orthorhombic PtPd in Pmmn by HISS -> volume per atom 14.9 A^3/atom